Computed values

Formula	System	Method	Remark	Nearest-neighbour distance from the molecule's H to surface O [angstrom]	Ru height of the precursor above the pristine layer's top heavy atom [angstrom]	net Bader charge of the adsorbed molecule [e]
amorphous MoO3 with 4.1 OH per nm² (a model of molybdenum's native oxide)	tricarbonyl(trimethylenemethane)ruthenium adsorbed on a full inhibitor layer of butanethiol (bound by BuSH + OH* → C4H9S* + H2O; 4.1 per nm²), 1.46 nm² cell	r²SCAN+rVV10	one patch of a glass that a learned potential made	2.52	-0.2	-0.01